Simulation summary

1. Nb2Te (space group C2/m), (110) surface, 10.2 Å film: r2SCAN density of states within about 0.2 eV of the Fermi level 0.555 states/eV per atom
2. BiIn₃Te₄ (space group I4/mmm, tetragonal), (100) surface plane, 9.4 Å thick layer: r2SCAN density of states within about 0.2 eV of the Fermi level 0.547 states/eV per atom
3. CuMg₅, (10-10)-cut slab, t_film ≈ 9 Å, surface ∥ parent {11-20}_hex: PBEsol density of states within about 0.2 eV of the Fermi level 0.459 states/eV per atom
4. GaPd₂La (space group R-3m, rhombohedral), (11-20) surface plane, 4.4 Å thick layer: r2SCAN+SOC density of states within about 0.2 eV of the Fermi level 0.389 states/eV per atom
5. CrMoV₂ (space group P4/mmm, tetragonal): LDA density of states within about 0.2 eV of the Fermi level 0.801 states/eV per atom, mean Fermi velocity 5.003 10⁵ m/s
6. Co₅Fe (space group P4/mmm, tetragonal), (110) surface plane, 3.5 Å thick layer: r2SCAN density of states within about 0.2 eV of the Fermi level 0.806 states/eV per atom, spin polarisation near the Fermi level -65.49 %, largest spin moment on one atom 3.077 μB
7. NiYLa₂ (space group P4mm, tetragonal): r2SCAN density of states within about 0.2 eV of the Fermi level 1.225 states/eV per atom, mean Fermi velocity 3.290 10⁵ m/s
8. Sc5As4Se (space group Immm), (010) surface, 10.8 Å film: r2SCAN density of states within about 0.2 eV of the Fermi level 0.235 states/eV per atom
9. TiSc₄N₄ (space group I4/m, tetragonal), (100) surface plane, 3.5 Å thick layer: PBEsol density of states within about 0.2 eV of the Fermi level 1.024 states/eV per atom
10. Al₂Ru₃Ti (space group Cmmm, orthorhombic), (010) surface plane, 12.7 Å thick layer: OFR2 density of states within about 0.2 eV of the Fermi level 0.802 states/eV per atom
11. Ti₆CSb₂ (space group Fm-3m, cubic), (101) surface plane, 9.6 Å thick layer: PBEsol density of states within about 0.2 eV of the Fermi level 1.180 states/eV per atom
12. Ga₄CuPt (space group P4/mmm, tetragonal), (101) surface plane, 10.1 Å thick layer: r2SCAN+SOC density of states within about 0.2 eV of the Fermi level 0.371 states/eV per atom
13. Al₃Ni₂Rh (space group P4/mmm, tetragonal): LDA density of states within about 0.2 eV of the Fermi level 0.364 states/eV per atom
14. MgSrBa₂ (space group P4/mmm, tetragonal), (110) surface plane, 9.2 Å thick layer: HSE06 (remark: doubtful) density of states within about 0.2 eV of the Fermi level 1.266 states/eV per atom
15. GaZn₄Pt₅ (space group P4/mmm, tetragonal), (101) surface plane, 8.4 Å thick layer: HSE06 density of states within about 0.2 eV of the Fermi level 0.221 states/eV per atom
16. TaNb3Ru4 (space group P4/mmm), (110) surface, 4.3 Å film: r2SCAN density of states within about 0.2 eV of the Fermi level 0.926 states/eV per atom